DFT results

Sr<sub>3</sub>Nb<sub>2</sub>As<sub>4</sub> (No. 166) was studied in DFT (r2SCAN), where its mass density equals 5.00 g/cm³, its ΔE vs. competing phases equals 301 meV atom⁻¹, its E<sub>coh</sub> equals 4.11 eV per atom and its N(E<sub>F</sub>) equals 0.63 per eV per atom. In the lab, CaSeO4 (I41/a) shows a density of 3.93 g/cm³ (tetragonal). scheelite-type CaSeO<sub>4</sub> was studied in DFT (r2SCAN), where its mass density equals 4.09 g/cm³, its ΔE vs. competing phases equals -111 meV atom⁻¹ and its E<sub>coh</sub> equals 4.48 eV per atom. Nb8C (P21/m) was studied in DFT (r2SCAN), where its mass density equals 8.33 g/cm³, its ΔE vs. competing phases equals 26 meV atom⁻¹, its E<sub>coh</sub> equals 6.73 eV per atom and its N(E<sub>F</sub>) equals 1.02 per eV per atom. Ga<sub>3</sub>TiO<sub>6</sub> (No. 5) was studied in r2SCAN+U, where its mass density equals 5.88 g/cm³ and its ΔE vs. competing phases equals 66 meV atom⁻¹. NaCaAgHgAs<sub>2</sub> (No. 11) was studied in DFT (PBEsol), where its mass density equals 6.67 g/cm³, its ΔE vs. competing phases equals 27 meV atom⁻¹ and its N(E<sub>F</sub>) equals 0.02 per eV per atom. NbV<sub>2</sub>O<sub>6</sub> (No. 12) was studied in r2SCAN+U, where its mass density equals 4.32 g/cm³ and its ΔE vs. competing phases equals 8 meV atom⁻¹. Li<sub>2</sub>CuVO<sub>4</sub> (No. 121) was studied in r2SCAN+U, where its mass density equals 3.72 g/cm³ and its ΔE vs. competing phases equals 25 meV atom⁻¹. Within r2SCAN+U, LaV<sub>3</sub>O<sub>6</sub> (No. 63) is found to have a mass density of 5.00 g/cm³ and a ΔE vs. competing phases of 57 meV atom⁻¹. GeSb<sub>2</sub>Se<sub>6</sub> (No. 8) was studied in r2SCAN+rVV10, where its mass density equals 5.37 g/cm³, its ΔE vs. competing phases equals 42 meV atom⁻¹ and its E<sub>coh</sub> equals 3.09 eV per atom. Ti<sub>4</sub>Cu<sub>8</sub>Al<sub>3</sub>Sb (No. 221) was studied in DFT (r2SCAN), where its mass density equals 6.77 g/cm³, its ΔE vs. competing phases equals 96 meV atom⁻¹, its E<sub>coh</sub> equals 4.19 eV per atom and its N(E<sub>F</sub>) equals 0.49 per eV per atom. Within DFT (r2SCAN), Al<sub>2</sub>As<sub>3</sub>F<sub>15</sub> (No. 157) is found to have a mass density of 2.65 g/cm³, a ΔE vs. competing phases of 115 meV atom⁻¹ and an E<sub>coh</sub> of 4.24 eV per atom. TaRhZn (No. 189) (nonmagnetic calculation) was studied in DFT (r2SCAN), where its mass density equals 12.92 g/cm³, its E<sub>coh</sub> equals 5.36 eV per atom and its N(E<sub>F</sub>) equals 0.823 per eV per atom. Within DFT (r2SCAN), Ru<sub>5</sub>B<sub>2</sub> (No. 194) is found to have a mass density of 10.76 g/cm³, a ΔE vs. competing phases of 102 meV atom⁻¹, an E<sub>coh</sub> of 6.37 eV per atom and a N(E<sub>F</sub>) of 0.57 per eV per atom. In2TeSe5 (P1) was studied in r2SCAN+rVV10, where its mass density equals 5.37 g/cm³, its ΔE vs. competing phases equals 25 meV atom⁻¹ and its E<sub>coh</sub> equals 3.07 eV per atom. Within r2SCAN+U+rVV10, Fe8O9(OH)6 (C2) is found to have a mass density of 4.38 g/cm³ and a ΔE vs. competing phases of 56 meV atom⁻¹. ZrMo2O6 (P-31m) was studied in DFT (r2SCAN), where its mass density equals 6.03 g/cm³, its ΔE vs. competing phases equals 151 meV atom⁻¹, its E<sub>coh</sub> equals 6.28 eV per atom and its N(E<sub>F</sub>) equals 0.07 per eV per atom. Within DFT (r2SCAN), SrNi<sub>5</sub> (No. 191) is found to have a mass density of 7.46 g/cm³, a ΔE vs. competing phases of 42 meV atom⁻¹, an E<sub>coh</sub> of 4.16 eV per atom and a N(E<sub>F</sub>) of 0.90 per eV per atom. Within DFT (r2SCAN), Pd2Te (Pnma) is found to have a mass density of 9.89 g/cm³, a ΔE vs. competing phases of 30 meV atom⁻¹, an E<sub>coh</sub> of 3.80 eV per atom and a N(E<sub>F</sub>) of 0.49 per eV per atom. Within DFT (r2SCAN), Tl2Ba2GeSe5 (P21) is found to have a mass density of 5.45 g/cm³, a ΔE vs. competing phases of 64 meV atom⁻¹ and an E<sub>coh</sub> of 3.66 eV per atom. Within DFT (r2SCAN), Ba2OsC2 (P-3m1) is found to have a mass density of 6.77 g/cm³, a ΔE vs. competing phases of 122 meV atom⁻¹, an E<sub>coh</sub> of 5.45 eV per atom and a N(E<sub>F</sub>) of 0.28 per eV per atom. HfW<sub>4</sub>C<sub>5</sub> (No. 166) was studied in DFT (r2SCAN), where its mass density equals 15.15 g/cm³, its ΔE vs. competing phases equals 78 meV atom⁻¹, its E<sub>coh</sub> equals 7.91 eV per atom and its N(E<sub>F</sub>) equals 0.16 per eV per atom. Within DFT (r2SCAN), HfSi<sub>3</sub> (No. 51) is found to have a mass density of 6.28 g/cm³, a ΔE vs. competing phases of 117 meV atom⁻¹, an E<sub>coh</sub> of 5.40 eV per atom and a N(E<sub>F</sub>) of 0.22 per eV per atom. Within r2SCAN+rVV10, VSnAs<sub>2</sub> (No. 12) is found to have a mass density of 6.65 g/cm³, a ΔE vs. competing phases of 191 meV atom⁻¹, an E<sub>coh</sub> of 3.82 eV per atom and a N(E<sub>F</sub>) of 0.36 per eV per atom. Zn<sub>2</sub>ScF<sub>7</sub> (No. 2) (nonmagnetic calculation) was studied in DFT (r2SCAN), where its mass density equals 4.20 g/cm³ and its E<sub>coh</sub> equals 4.55 eV per atom. V<sub>2</sub>NF<sub>3</sub> (No. 123) was studied in r2SCAN+U, where its mass density equals 4.33 g/cm³ and its ΔE vs. competing phases equals 265 meV atom⁻¹. Within r2SCAN+U, TiTcO4 (C2/m) is found to have a mass density of 5.43 g/cm³ and a ΔE vs. competing phases of 10 meV atom⁻¹. Within DFT (r2SCAN), Ni<sub>3</sub>Al<sub>4</sub>Ge<sub>3</sub> (No. 229) is found to have a mass density of 5.62 g/cm³, a ΔE vs. competing phases of 280 meV atom⁻¹, an E<sub>coh</sub> of 4.17 eV per atom and a N(E<sub>F</sub>) of 0.44 per eV per atom. Within DFT (r2SCAN), Ti<sub>4</sub>CoIr (No. 216) is found to have a mass density of 7.98 g/cm³, a ΔE vs. competing phases of 13 meV atom⁻¹ and an E<sub>coh</sub> of 5.63 eV per atom. Cu<sub>2</sub>CoSe<sub>3</sub> (No. 7) was studied in r2SCAN+rVV10, where its mass density equals 6.88 g/cm³, its ΔE vs. competing phases equals 48 meV atom⁻¹, its E<sub>coh</sub> equals 3.80 eV per atom and its N(E<sub>F</sub>) equals 0.46 per eV per atom. Within r2SCAN+U, Mn<sub>3</sub>Ti<sub>2</sub>TcO<sub>9</sub> (No. 158) is found to have a mass density of 5.13 g/cm³ and a ΔE vs. competing phases of 36 meV atom⁻¹. Within r2SCAN+rVV10, Al2MoO6 (P21/c) is found to have a mass density of 4.56 g/cm³, a ΔE vs. competing phases of 33 meV atom⁻¹ and an E<sub>coh</sub> of 6.17 eV per atom. BiInTe2 (R-3m) was studied in rev-vdW-DF2, where its mass density equals 7.16 g/cm³, its ΔE vs. competing phases equals -13 meV atom⁻¹ and its N(E<sub>F</sub>) equals 0.02 per eV per atom.